According to ωB97X-D3(BJ), the gas-phase oxidative addition Rh(acac) + H2S → RhH(acac)(SH) (acac: acetylacetonate) has a second reactant's reacting S–H bond length of 1.34 Å, a second-reactant Mayer bond order for the S–H bond that undergoes reaction of 0.99 and a Hirshfeld charge at the S center of the second reactant of -0.13 e.